Relaxed structures from a DFT study of these cases:
- a 2-atom Mn cluster on Cu(100)
- a single Mn adatom on Cu(100)
- a 3-atom Mn cluster on Cu(100)
- a 4-atom Mn cluster on Cu(100)
- a 5-atom Mn cluster on Cu(100)
- a 6-atom Mn cluster on Cu(100)

They can include metastable forms and reference structures, such as a clean host or a free molecule. Learned potentials proposed many of the starting structures, and made any amorphous part.

A slab (Cu80Mn4), relaxed in r2SCAN+rVV10 with the first 32 atoms held:
84
Lattice="10.0709 0 0 0 10.0709 0 0 0 25.6" pbc="T T F"
Cu 0 0 2
Cu 2.518 0 2
Cu 5.035 0 2
Cu 7.553 0 2
Cu 0 2.518 2
Cu 2.518 2.518 2
Cu 5.035 2.518 2
Cu 7.553 2.518 2
Cu 0 5.035 2
Cu 2.518 5.035 2
Cu 5.035 5.035 2
Cu 7.553 5.035 2
Cu 0 7.553 2
Cu 2.518 7.553 2
Cu 5.035 7.553 2
Cu 7.553 7.553 2
Cu 1.259 1.259 3.78
Cu 3.777 1.259 3.78
Cu 6.294 1.259 3.78
Cu 8.812 1.259 3.78
Cu 1.259 3.777 3.78
Cu 3.777 3.777 3.78
Cu 6.294 3.777 3.78
Cu 8.812 3.777 3.78
Cu 1.259 6.294 3.78
Cu 3.777 6.294 3.78
Cu 6.294 6.294 3.78
Cu 8.812 6.294 3.78
Cu 1.259 8.812 3.78
Cu 3.777 8.812 3.78
Cu 6.294 8.812 3.78
Cu 8.812 8.812 3.78
Cu 2.51 0.005 5.563
Cu 5.029 0.006 5.559
Cu 7.556 0.001 5.563
Cu 0.008 2.513 5.56
Cu 2.524 2.514 5.563
Cu 5.029 2.521 5.564
Cu 7.553 2.518 5.563
Cu 0 5.037 5.574
Cu 2.519 5.033 5.566
Cu 5.033 5.038 5.565
Cu 7.559 5.04 5.566
Cu 0.002 7.55 5.566
Cu 7.549 7.549 5.564
Cu 2.513 7.554 5.565
Cu 5.035 7.552 5.573
Cu 0.007 10.067 5.566
Cu 8.819 1.249 7.339
Cu 6.29 1.27 7.339
Cu 1.271 3.768 7.349
Cu 6.29 3.781 7.337
Cu 8.818 3.765 7.333
Cu 3.763 8.824 7.341
Cu 6.292 8.825 7.331
Cu 8.816 8.805 7.343
Cu 1.259 1.256 7.361
Cu 3.78 1.262 7.363
Cu 3.783 3.781 7.361
Cu 1.261 6.292 7.359
Cu 3.771 6.293 7.351
Cu 6.294 6.284 7.357
Cu 8.813 6.308 7.361
Cu 1.251 8.803 7.364
Cu -0.001 0.004 9.117
Cu 5.037 0.009 9.094
Cu 7.529 0.039 9.1
Cu 0.002 2.505 9.095
Cu 2.524 2.518 9.088
Cu 5.044 2.513 9.12
Cu 7.58 2.486 9.102
Cu 0.032 4.998 9.085
Cu 2.513 5.038 9.111
Cu 7.58 4.996 9.096
Cu 2.531 7.551 9.103
Cu 4.998 7.592 9.07
Cu 7.517 7.596 9.11
Cu 2.513 10.068 9.089
Cu 4.985 5.046 9.159
Cu 0.049 7.537 9.17
Mn 6.373 3.767 10.908
Mn 8.842 6.132 10.93
Mn 6.206 6.461 10.929
Mn 8.743 8.844 10.907

A slab (Cu80Mn4), relaxed in r2SCAN+rVV10 with the first 32 atoms held:
84
Lattice="10.0709 0 0 0 10.0709 0 0 0 25.6" pbc="T T F"
Cu 0 0 2
Cu 2.518 0 2
Cu 5.035 0 2
Cu 7.553 0 2
Cu 0 2.518 2
Cu 2.518 2.518 2
Cu 5.035 2.518 2
Cu 7.553 2.518 2
Cu 0 5.035 2
Cu 2.518 5.035 2
Cu 5.035 5.035 2
Cu 7.553 5.035 2
Cu 0 7.553 2
Cu 2.518 7.553 2
Cu 5.035 7.553 2
Cu 7.553 7.553 2
Cu 1.259 1.259 3.78
Cu 3.777 1.259 3.78
Cu 6.294 1.259 3.78
Cu 8.812 1.259 3.78
Cu 1.259 3.777 3.78
Cu 3.777 3.777 3.78
Cu 6.294 3.777 3.78
Cu 8.812 3.777 3.78
Cu 1.259 6.294 3.78
Cu 3.777 6.294 3.78
Cu 6.294 6.294 3.78
Cu 8.812 6.294 3.78
Cu 1.259 8.812 3.78
Cu 3.777 8.812 3.78
Cu 6.294 8.812 3.78
Cu 8.812 8.812 3.78
Cu 5.035 0 5.57
Cu 7.554 0.004 5.56
Cu 2.518 2.518 5.561
Cu 5.039 2.519 5.56
Cu 7.553 2.518 5.552
Cu 10.068 2.517 5.56
Cu 0 5.035 5.57
Cu 2.518 5.041 5.572
Cu 5.034 5.037 5.569
Cu 7.553 5.032 5.56
Cu 0.005 7.553 5.571
Cu 2.518 7.553 5.561
Cu 5.03 7.554 5.572
Cu 7.553 7.553 5.56
Cu 0.002 10.069 5.569
Cu 2.518 10.066 5.572
Cu 1.261 1.263 7.346
Cu 3.774 1.266 7.346
Cu 6.3 1.265 7.344
Cu 8.81 1.261 7.348
Cu 1.262 3.769 7.345
Cu 3.775 3.772 7.345
Cu 6.298 3.774 7.346
Cu 8.807 3.77 7.343
Cu 6.3 6.297 7.346
Cu 8.805 6.297 7.345
Cu 6.301 8.81 7.345
Cu 8.807 8.81 7.346
Cu 1.261 6.296 7.359
Cu 3.773 6.298 7.359
Cu 1.262 8.808 7.359
Cu 3.774 8.81 7.359
Cu 5.067 0.033 9.077
Cu 10.046 0.024 9.086
Cu 2.518 0.069 9.136
Cu 0.005 2.515 9.096
Cu 2.518 2.518 9.115
Cu 5.033 2.522 9.094
Cu 7.554 2.517 9.078
Cu 2.517 4.967 9.135
Cu 5.061 5.01 9.085
Cu 7.553 5.038 9.092
Cu 10.039 5.003 9.076
Cu 2.517 7.553 9.139
Cu 5.103 7.554 9.135
Cu 7.551 7.554 9.116
Cu 10 7.551 9.136
Cu 7.555 10.068 9.094
Mn 1.153 6.18 10.916
Mn 3.869 6.2 10.914
Mn 1.174 8.893 10.919
Mn 3.888 8.917 10.917

A slab (Cu80Mn4), relaxed in RPBE with the first 32 atoms held:
84
Lattice="10.3891 0 0 0 10.3891 0 0 0 26.409" pbc="T T F"
Cu 0 0 2.063
Cu 2.598 0 2.063
Cu 5.194 0 2.063
Cu 7.792 0 2.063
Cu 0 2.598 2.063
Cu 2.598 2.598 2.063
Cu 5.194 2.598 2.063
Cu 7.792 2.598 2.063
Cu 0 5.194 2.063
Cu 2.598 5.194 2.063
Cu 5.194 5.194 2.063
Cu 7.792 5.194 2.063
Cu 0 7.792 2.063
Cu 2.598 7.792 2.063
Cu 5.194 7.792 2.063
Cu 7.792 7.792 2.063
Cu 1.299 1.299 3.9
Cu 3.896 1.299 3.9
Cu 6.493 1.299 3.9
Cu 9.091 1.299 3.9
Cu 1.299 3.896 3.9
Cu 3.896 3.896 3.9
Cu 6.493 3.896 3.9
Cu 9.091 3.896 3.9
Cu 1.299 6.493 3.9
Cu 3.896 6.493 3.9
Cu 6.493 6.493 3.9
Cu 9.091 6.493 3.9
Cu 1.299 9.091 3.9
Cu 3.896 9.091 3.9
Cu 6.493 9.091 3.9
Cu 9.091 9.091 3.9
Cu 0.005 0 5.735
Cu 2.598 0 5.734
Cu 5.19 0 5.736
Cu 7.792 0 5.736
Cu 0.002 2.596 5.739
Cu 2.597 2.592 5.735
Cu 5.193 2.596 5.74
Cu 7.792 2.599 5.739
Cu 2.597 5.195 5.736
Cu 5.196 5.195 5.74
Cu 7.792 5.195 5.729
Cu 10.388 5.195 5.74
Cu 0.002 7.793 5.74
Cu 2.598 7.797 5.736
Cu 5.193 7.794 5.74
Cu 7.792 7.791 5.739
Cu 1.298 1.3 7.581
Cu 3.897 1.3 7.581
Cu 6.494 1.297 7.575
Cu 9.09 1.297 7.575
Cu 1.3 3.897 7.575
Cu 3.894 3.897 7.575
Cu 6.491 3.894 7.568
Cu 9.093 3.894 7.568
Cu 1.301 6.492 7.575
Cu 3.894 6.493 7.575
Cu 6.491 6.496 7.569
Cu 9.093 6.496 7.568
Cu 1.298 9.09 7.581
Cu 3.897 9.09 7.581
Cu 6.494 9.092 7.576
Cu 9.09 9.092 7.575
Cu 7.792 5.195 9.341
Cu 2.598 0 9.353
Cu 5.197 0 9.365
Cu 7.792 0 9.378
Cu 10.387 0 9.365
Cu 7.792 2.523 9.419
Cu 0.016 2.581 9.386
Cu 2.597 2.6 9.364
Cu 5.178 2.581 9.385
Cu 0.074 5.194 9.419
Cu 2.598 5.195 9.377
Cu 5.121 5.195 9.419
Cu 0.017 7.809 9.386
Cu 2.597 7.79 9.365
Cu 5.178 7.809 9.386
Cu 7.792 7.866 9.42
Mn 6.479 3.882 11.191
Mn 9.104 3.882 11.19
Mn 6.48 6.507 11.191
Mn 9.106 6.508 11.191

A slab (Cu80Mn4), relaxed in PBEsol with the first 32 atoms held:
84
Lattice="10.08 0 0 0 10.08 0 0 0 25.623" pbc="T T F"
Cu 0 0 2.002
Cu 2.52 0 2.002
Cu 5.04 0 2.002
Cu 7.56 0 2.002
Cu 0 2.52 2.002
Cu 2.52 2.52 2.002
Cu 5.04 2.52 2.002
Cu 7.56 2.52 2.002
Cu 0 5.04 2.002
Cu 2.52 5.04 2.002
Cu 5.04 5.04 2.002
Cu 7.56 5.04 2.002
Cu 0 7.56 2.002
Cu 2.52 7.56 2.002
Cu 5.04 7.56 2.002
Cu 7.56 7.56 2.002
Cu 1.26 1.26 3.783
Cu 3.78 1.26 3.783
Cu 6.3 1.26 3.783
Cu 8.82 1.26 3.783
Cu 1.26 3.78 3.783
Cu 3.78 3.78 3.783
Cu 6.3 3.78 3.783
Cu 8.82 3.78 3.783
Cu 1.26 6.3 3.783
Cu 3.78 6.3 3.783
Cu 6.3 6.3 3.783
Cu 8.82 6.3 3.783
Cu 1.26 8.82 3.783
Cu 3.78 8.82 3.783
Cu 6.3 8.82 3.783
Cu 8.82 8.82 3.783
Cu 0.006 0 5.566
Cu 2.52 0 5.567
Cu 5.034 0 5.567
Cu 7.56 0 5.567
Cu 0.003 2.517 5.568
Cu 2.52 2.515 5.566
Cu 5.037 2.517 5.569
Cu 7.56 2.519 5.569
Cu 0.001 5.04 5.569
Cu 2.52 5.04 5.567
Cu 5.039 5.04 5.569
Cu 7.56 5.04 5.563
Cu 0.004 7.563 5.568
Cu 2.52 7.566 5.567
Cu 5.037 7.563 5.569
Cu 7.56 7.561 5.569
Cu 6.291 3.771 7.34
Cu 8.829 3.771 7.339
Cu 6.291 6.309 7.34
Cu 8.829 6.309 7.339
Cu 1.26 1.26 7.362
Cu 3.78 1.261 7.362
Cu 6.298 1.255 7.352
Cu 8.822 1.255 7.352
Cu 1.265 3.778 7.352
Cu 3.775 3.778 7.353
Cu 1.265 6.302 7.352
Cu 3.776 6.302 7.353
Cu 1.26 8.82 7.362
Cu 3.781 8.819 7.362
Cu 6.298 8.825 7.353
Cu 8.822 8.825 7.352
Cu 7.561 5.04 9.023
Cu 2.52 0 9.085
Cu 5.044 0 9.098
Cu 7.56 0 9.108
Cu 10.076 0 9.098
Cu 7.56 2.447 9.133
Cu 0.014 2.506 9.118
Cu 2.519 2.525 9.098
Cu 5.026 2.507 9.118
Cu 0.073 5.04 9.133
Cu 2.52 5.04 9.108
Cu 4.967 5.04 9.134
Cu 0.014 7.574 9.118
Cu 2.52 7.556 9.098
Cu 5.027 7.574 9.12
Cu 7.561 7.633 9.134
Mn 6.322 3.8 10.834
Mn 8.8 3.8 10.834
Mn 6.323 6.278 10.835
Mn 8.8 6.278 10.834

A slab (Cu80Mn5, net moment 4.9 μB), relaxed in r2SCAN+rVV10 with the first 32 atoms held:
85
Lattice="10.0709 0 0 0 10.0709 0 0 0 25.6" pbc="T T F"
Cu 0 0 2
Cu 2.518 0 2
Cu 5.035 0 2
Cu 7.553 0 2
Cu 0 2.518 2
Cu 2.518 2.518 2
Cu 5.035 2.518 2
Cu 7.553 2.518 2
Cu 0 5.035 2
Cu 2.518 5.035 2
Cu 5.035 5.035 2
Cu 7.553 5.035 2
Cu 0 7.553 2
Cu 2.518 7.553 2
Cu 5.035 7.553 2
Cu 7.553 7.553 2
Cu 1.259 1.259 3.78
Cu 3.777 1.259 3.78
Cu 6.294 1.259 3.78
Cu 8.812 1.259 3.78
Cu 1.259 3.777 3.78
Cu 3.777 3.777 3.78
Cu 6.294 3.777 3.78
Cu 8.812 3.777 3.78
Cu 1.259 6.294 3.78
Cu 3.777 6.294 3.78
Cu 6.294 6.294 3.78
Cu 8.812 6.294 3.78
Cu 1.259 8.812 3.78
Cu 3.777 8.812 3.78
Cu 6.294 8.812 3.78
Cu 8.812 8.812 3.78
Cu 0.009 0.002 5.558
Cu 7.556 -0.001 5.56
Cu 0.005 2.526 5.567
Cu 2.511 2.518 5.56
Cu 5.032 2.517 5.565
Cu 7.556 2.522 5.564
Cu 2.515 5.037 5.566
Cu 5.04 5.039 5.581
Cu 7.547 5.041 5.571
Cu 10.068 5.038 5.572
Cu 5.035 7.545 5.57
Cu 7.552 7.543 5.571
Cu 0.003 7.554 5.57
Cu 2.521 7.555 5.564
Cu 2.519 10.068 5.554
Cu 5.03 10.065 5.56
Cu 3.767 1.247 7.332
Cu 6.296 1.249 7.328
Cu 8.824 1.267 7.331
Cu 3.764 3.776 7.343
Cu 1.271 8.822 7.348
Cu 6.292 8.807 7.337
Cu 8.816 8.821 7.335
Cu 1.264 1.262 7.355
Cu 1.256 3.786 7.36
Cu 6.294 3.768 7.35
Cu 8.808 3.782 7.357
Cu 1.264 6.297 7.355
Cu 3.774 6.292 7.366
Cu 6.285 6.298 7.391
Cu 8.81 6.29 7.358
Cu 3.783 8.804 7.357
Cu 0.005 0.013 9.092
Cu 2.531 0 9.087
Cu 5.04 0.013 9.112
Cu 7.585 0.028 9.093
Cu 7.554 2.446 9.132
Cu 0.017 2.511 9.102
Cu 2.516 2.522 9.098
Cu 4.997 2.467 9.066
Cu 2.512 5.034 9.123
Cu 4.967 4.998 9.141
Cu 7.547 5.012 9.132
Cu 0.031 7.592 9.085
Cu 2.507 7.552 9.109
Cu 7.579 7.609 9.125
Cu 0.053 5.061 9.161
Cu 4.984 7.568 9.166
Mn 6.154 3.575 10.939
Mn 8.863 3.722 10.934
Mn 6.362 8.904 10.93
Mn 6.218 6.236 10.956
Mn 8.861 6.457 10.951

A slab (Cu80Mn5, net moment 4.9 μB), relaxed in r2SCAN+rVV10 with the first 32 atoms held:
85
Lattice="10.0709 0 0 0 10.0709 0 0 0 25.6" pbc="T T F"
Cu 0 0 2
Cu 2.518 0 2
Cu 5.035 0 2
Cu 7.553 0 2
Cu 0 2.518 2
Cu 2.518 2.518 2
Cu 5.035 2.518 2
Cu 7.553 2.518 2
Cu 0 5.035 2
Cu 2.518 5.035 2
Cu 5.035 5.035 2
Cu 7.553 5.035 2
Cu 0 7.553 2
Cu 2.518 7.553 2
Cu 5.035 7.553 2
Cu 7.553 7.553 2
Cu 1.259 1.259 3.78
Cu 3.777 1.259 3.78
Cu 6.294 1.259 3.78
Cu 8.812 1.259 3.78
Cu 1.259 3.777 3.78
Cu 3.777 3.777 3.78
Cu 6.294 3.777 3.78
Cu 8.812 3.777 3.78
Cu 1.259 6.294 3.78
Cu 3.777 6.294 3.78
Cu 6.294 6.294 3.78
Cu 8.812 6.294 3.78
Cu 1.259 8.812 3.78
Cu 3.777 8.812 3.78
Cu 6.294 8.812 3.78
Cu 8.812 8.812 3.78
Cu 5.029 0.006 5.566
Cu 7.547 0.006 5.562
Cu 2.527 2.509 5.558
Cu 5.044 2.513 5.567
Cu 7.551 2.519 5.563
Cu 10.069 2.517 5.57
Cu 0.001 5.034 5.573
Cu 2.519 5.038 5.571
Cu 5.037 5.034 5.568
Cu 7.554 5.039 5.564
Cu 2.517 7.556 5.565
Cu 5.028 7.56 5.564
Cu 7.551 7.554 5.572
Cu 10.068 7.551 5.564
Cu 0.003 10.068 5.567
Cu 2.524 10.062 5.567
Cu 1.273 1.245 7.34
Cu 8.807 1.266 7.344
Cu 1.274 3.76 7.329
Cu 3.789 3.764 7.341
Cu 3.769 6.301 7.348
Cu 6.283 6.301 7.342
Cu 8.814 6.289 7.347
Cu 6.279 8.829 7.348
Cu 8.806 8.822 7.339
Cu 3.778 1.257 7.363
Cu 6.299 1.27 7.368
Cu 6.306 3.779 7.352
Cu 8.8 3.773 7.359
Cu 1.262 6.305 7.359
Cu 1.259 8.799 7.353
Cu 3.768 8.81 7.373
Cu 2.513 0.001 9.128
Cu 5.036 0.015 9.102
Cu 10.046 0.035 9.105
Cu 0.046 2.479 9.093
Cu 2.529 2.503 9.114
Cu 5.03 2.526 9.122
Cu 0.04 4.994 9.09
Cu 2.553 4.988 9.094
Cu 5 5.062 9.11
Cu 7.522 5.084 9.134
Cu 5.037 7.557 9.107
Cu 7.514 7.591 9.084
Cu 10.019 7.58 9.129
Cu 7.557 10.069 9.106
Cu 7.577 2.476 9.174
Cu 2.555 7.53 9.177
Mn 8.988 3.737 10.941
Mn 6.271 3.837 10.916
Mn 1.295 6.118 10.942
Mn 1.173 8.833 10.916
Mn 8.711 6.393 10.96

A slab (Cu80Mn5, net moment 5 μB), relaxed in r2SCAN+rVV10 with the first 32 atoms held:
85
Lattice="10.0709 0 0 0 10.0709 0 0 0 25.6" pbc="T T F"
Cu 0 0 2
Cu 2.518 0 2
Cu 5.035 0 2
Cu 7.553 0 2
Cu 0 2.518 2
Cu 2.518 2.518 2
Cu 5.035 2.518 2
Cu 7.553 2.518 2
Cu 0 5.035 2
Cu 2.518 5.035 2
Cu 5.035 5.035 2
Cu 7.553 5.035 2
Cu 0 7.553 2
Cu 2.518 7.553 2
Cu 5.035 7.553 2
Cu 7.553 7.553 2
Cu 1.259 1.259 3.78
Cu 3.777 1.259 3.78
Cu 6.294 1.259 3.78
Cu 8.812 1.259 3.78
Cu 1.259 3.777 3.78
Cu 3.777 3.777 3.78
Cu 6.294 3.777 3.78
Cu 8.812 3.777 3.78
Cu 1.259 6.294 3.78
Cu 3.777 6.294 3.78
Cu 6.294 6.294 3.78
Cu 8.812 6.294 3.78
Cu 1.259 8.812 3.78
Cu 3.777 8.812 3.78
Cu 6.294 8.812 3.78
Cu 8.812 8.812 3.78
Cu 5.036 0 5.57
Cu 7.553 0 5.569
Cu 0 2.518 5.561
Cu 2.518 2.518 5.57
Cu 5.036 2.518 5.567
Cu 7.554 2.518 5.57
Cu 0.002 5.04 5.561
Cu 2.518 5.035 5.569
Cu 5.036 5.036 5.57
Cu 7.557 5.039 5.569
Cu 0 7.553 5.557
Cu 2.514 7.551 5.56
Cu 5.035 7.553 5.561
Cu 7.557 7.555 5.561
Cu 2.514 10.067 5.568
Cu 10.069 10.067 5.561
Cu 1.249 1.262 7.346
Cu 3.775 1.256 7.346
Cu 3.777 3.776 7.35
Cu 6.297 3.778 7.346
Cu 8.822 3.773 7.347
Cu 6.29 6.305 7.347
Cu 8.821 6.304 7.345
Cu 1.249 8.803 7.345
Cu 3.78 8.802 7.347
Cu 6.294 1.259 7.351
Cu 8.815 1.261 7.352
Cu 1.256 3.775 7.351
Cu 1.263 6.29 7.355
Cu 3.778 6.298 7.351
Cu 6.292 8.809 7.353
Cu 8.807 8.817 7.356
Cu 10.064 0.005 9.098
Cu 0.002 2.518 9.118
Cu 2.461 2.518 9.134
Cu 5.036 2.517 9.109
Cu 7.612 2.518 9.137
Cu 0.007 5.032 9.097
Cu 2.51 5.043 9.112
Cu 5.035 5.093 9.134
Cu 7.586 5.069 9.066
Cu 2.521 7.547 9.097
Cu -0.001 7.554 9.08
Cu 5.034 7.552 9.121
Cu 7.548 7.56 9.099
Cu 2.485 10.038 9.066
Cu 5.036 10.013 9.136
Cu 7.56 10.064 9.114
Mn 3.637 1.12 10.932
Mn 6.432 3.919 10.932
Mn 6.317 1.238 10.955
Mn 3.754 3.799 10.954
Mn 5.04 2.522 12.932

A slab (Cu80Mn5, net moment 4.7 μB), relaxed in RPBE with the first 32 atoms held:
85
Lattice="10.3891 0 0 0 10.3891 0 0 0 26.409" pbc="T T F"
Cu 0 0 2.063
Cu 2.598 0 2.063
Cu 5.194 0 2.063
Cu 7.792 0 2.063
Cu 0 2.598 2.063
Cu 2.598 2.598 2.063
Cu 5.194 2.598 2.063
Cu 7.792 2.598 2.063
Cu 0 5.194 2.063
Cu 2.598 5.194 2.063
Cu 5.194 5.194 2.063
Cu 7.792 5.194 2.063
Cu 0 7.792 2.063
Cu 2.598 7.792 2.063
Cu 5.194 7.792 2.063
Cu 7.792 7.792 2.063
Cu 1.299 1.299 3.9
Cu 3.896 1.299 3.9
Cu 6.493 1.299 3.9
Cu 9.091 1.299 3.9
Cu 1.299 3.896 3.9
Cu 3.896 3.896 3.9
Cu 6.493 3.896 3.9
Cu 9.091 3.896 3.9
Cu 1.299 6.493 3.9
Cu 3.896 6.493 3.9
Cu 6.493 6.493 3.9
Cu 9.091 6.493 3.9
Cu 1.299 9.091 3.9
Cu 3.896 9.091 3.9
Cu 6.493 9.091 3.9
Cu 9.091 9.091 3.9
Cu 0.009 0.004 5.734
Cu 2.6 0 5.735
Cu 7.795 0.002 5.735
Cu 0.006 2.602 5.74
Cu 2.593 2.595 5.739
Cu 5.19 2.593 5.739
Cu 7.794 2.597 5.736
Cu 0 5.195 5.74
Cu 2.595 5.195 5.74
Cu 5.196 5.196 5.749
Cu 7.786 5.198 5.737
Cu 0.004 7.795 5.739
Cu 2.599 7.796 5.738
Cu 5.191 7.787 5.74
Cu 7.791 7.785 5.738
Cu 5.189 10.386 5.736
Cu 1.301 1.306 7.59
Cu 3.898 1.29 7.578
Cu 6.495 1.288 7.57
Cu 9.098 1.307 7.569
Cu 1.293 3.903 7.588
Cu 3.89 3.893 7.576
Cu 6.49 3.882 7.565
Cu 9.09 3.896 7.57
Cu 1.3 6.497 7.581
Cu 3.893 6.492 7.588
Cu 6.48 6.499 7.594
Cu 9.094 6.491 7.564
Cu 1.306 9.098 7.579
Cu 3.905 9.085 7.588
Cu 6.489 9.088 7.56
Cu 9.096 9.101 7.56
Cu 7.785 5.176 9.349
Cu 0.005 0.013 9.365
Cu 2.611 0 9.363
Cu 5.206 0.004 9.413
Cu 7.819 0.018 9.388
Cu 7.794 2.526 9.421
Cu 0.008 2.602 9.403
Cu 2.597 2.602 9.372
Cu 5.171 2.561 9.38
Cu 0.054 5.221 9.438
Cu 2.59 5.194 9.385
Cu 5.123 5.168 9.418
Cu 0.022 7.821 9.381
Cu 2.582 7.79 9.375
Cu 5.139 7.796 9.444
Cu 7.827 7.843 9.374
Mn 6.443 3.828 11.205
Mn 9.073 3.925 11.207
Mn 6.488 6.431 11.204
Mn 9.051 6.576 11.214
Mn 6.57 9.066 11.206

A slab (Cu80Mn5, net moment 4.7 μB), relaxed in PBEsol with the first 32 atoms held:
85
Lattice="10.08 0 0 0 10.08 0 0 0 25.623" pbc="T T F"
Cu 0 0 2.002
Cu 2.52 0 2.002
Cu 5.04 0 2.002
Cu 7.56 0 2.002
Cu 0 2.52 2.002
Cu 2.52 2.52 2.002
Cu 5.04 2.52 2.002
Cu 7.56 2.52 2.002
Cu 0 5.04 2.002
Cu 2.52 5.04 2.002
Cu 5.04 5.04 2.002
Cu 7.56 5.04 2.002
Cu 0 7.56 2.002
Cu 2.52 7.56 2.002
Cu 5.04 7.56 2.002
Cu 7.56 7.56 2.002
Cu 1.26 1.26 3.783
Cu 3.78 1.26 3.783
Cu 6.3 1.26 3.783
Cu 8.82 1.26 3.783
Cu 1.26 3.78 3.783
Cu 3.78 3.78 3.783
Cu 6.3 3.78 3.783
Cu 8.82 3.78 3.783
Cu 1.26 6.3 3.783
Cu 3.78 6.3 3.783
Cu 6.3 6.3 3.783
Cu 8.82 6.3 3.783
Cu 1.26 8.82 3.783
Cu 3.78 8.82 3.783
Cu 6.3 8.82 3.783
Cu 8.82 8.82 3.783
Cu 0.011 0.006 5.565
Cu 2.523 0.001 5.569
Cu 7.562 0.004 5.567
Cu 0.008 2.521 5.569
Cu 2.517 2.516 5.571
Cu 5.034 2.513 5.568
Cu 7.561 2.515 5.566
Cu 0.004 5.039 5.567
Cu 2.517 5.039 5.571
Cu 5.037 5.039 5.574
Cu 7.554 5.041 5.568
Cu 0.007 7.566 5.565
Cu 2.521 7.565 5.569
Cu 5.033 7.559 5.567
Cu 7.559 7.558 5.566
Cu 5.034 10.079 5.568
Cu 6.288 3.758 7.334
Cu 8.827 3.77 7.337
Cu 8.834 6.303 7.324
Cu 6.293 8.822 7.339
Cu 8.831 8.835 7.334
Cu 6.3 1.248 7.355
Cu 1.263 1.268 7.373
Cu 3.786 1.253 7.366
Cu 8.829 1.266 7.35
Cu 1.256 3.785 7.366
Cu 3.773 3.773 7.356
Cu 1.261 6.306 7.358
Cu 3.771 6.3 7.361
Cu 6.276 6.312 7.35
Cu 1.266 8.827 7.361
Cu 3.787 8.816 7.368
Cu 7.554 5.027 9.01
Cu 0.005 0.014 9.098
Cu 2.534 -0.001 9.095
Cu 7.589 0.014 9.122
Cu 7.562 2.449 9.145
Cu 0.004 2.531 9.138
Cu 2.521 2.525 9.103
Cu 5.026 2.491 9.127
Cu 2.511 5.041 9.112
Cu 4.967 5.018 9.134
Cu 0.015 7.584 9.118
Cu 2.503 7.557 9.106
Cu 7.599 7.605 9.072
Cu 5.054 10.078 9.149
Cu 0.05 5.067 9.153
Cu 4.982 7.556 9.168
Mn 6.336 6.234 10.814
Mn 6.303 3.784 10.855
Mn 8.765 3.851 10.859
Mn 8.728 6.34 10.865
Mn 6.386 8.751 10.866

A slab (Cu80Mn5, net moment 4.8 μB), relaxed in RPBE with the first 32 atoms held:
85
Lattice="10.3891 0 0 0 10.3891 0 0 0 26.409" pbc="T T F"
Cu 0 0 2.063
Cu 2.598 0 2.063
Cu 5.194 0 2.063
Cu 7.792 0 2.063
Cu 0 2.598 2.063
Cu 2.598 2.598 2.063
Cu 5.194 2.598 2.063
Cu 7.792 2.598 2.063
Cu 0 5.194 2.063
Cu 2.598 5.194 2.063
Cu 5.194 5.194 2.063
Cu 7.792 5.194 2.063
Cu 0 7.792 2.063
Cu 2.598 7.792 2.063
Cu 5.194 7.792 2.063
Cu 7.792 7.792 2.063
Cu 1.299 1.299 3.9
Cu 3.896 1.299 3.9
Cu 6.493 1.299 3.9
Cu 9.091 1.299 3.9
Cu 1.299 3.896 3.9
Cu 3.896 3.896 3.9
Cu 6.493 3.896 3.9
Cu 9.091 3.896 3.9
Cu 1.299 6.493 3.9
Cu 3.896 6.493 3.9
Cu 6.493 6.493 3.9
Cu 9.091 6.493 3.9
Cu 1.299 9.091 3.9
Cu 3.896 9.091 3.9
Cu 6.493 9.091 3.9
Cu 9.091 9.091 3.9
Cu 0.001 2.598 5.735
Cu 2.593 2.597 5.739
Cu 5.195 2.597 5.734
Cu 7.796 2.599 5.738
Cu 0.004 5.201 5.736
Cu 2.596 5.196 5.741
Cu 5.196 5.199 5.74
Cu 7.798 5.201 5.74
Cu 0 7.792 5.739
Cu 2.591 7.789 5.736
Cu 5.194 7.791 5.736
Cu 7.798 7.795 5.735
Cu 2.591 10.383 5.74
Cu 5.193 10.384 5.739
Cu 7.794 10.387 5.739
Cu 10.387 10.384 5.735
Cu 1.289 1.3 7.576
Cu 3.889 1.291 7.557
Cu 6.497 1.295 7.559
Cu 9.091 1.302 7.578
Cu 1.301 3.895 7.581
Cu 3.893 3.899 7.562
Cu 6.501 3.903 7.557
Cu 9.101 3.897 7.574
Cu 1.309 6.485 7.592
Cu 3.898 6.492 7.582
Cu 6.492 6.502 7.575
Cu 9.096 6.5 7.582
Cu 1.291 9.087 7.584
Cu 3.896 9.081 7.575
Cu 6.491 9.09 7.578
Cu 9.081 9.101 7.59
Cu 5.198 2.594 9.32
Cu 7.783 0.007 9.41
Cu 10.37 0.011 9.374
Cu 0.002 2.602 9.384
Cu 2.537 2.595 9.416
Cu 7.857 2.598 9.413
Cu 0.011 5.192 9.368
Cu 2.606 5.185 9.416
Cu 7.818 5.221 9.362
Cu 5.197 5.255 9.416
Cu -0.001 7.795 9.357
Cu 2.603 7.78 9.37
Cu 5.194 7.791 9.385
Cu 7.786 7.806 9.37
Cu 5.194 10.325 9.413
Cu 2.569 10.364 9.363
Mn 3.825 1.217 11.212
Mn 6.43 1.365 11.216
Mn 3.977 3.817 11.219
Mn 6.575 3.968 11.212
Mn 5.204 2.59 13.166
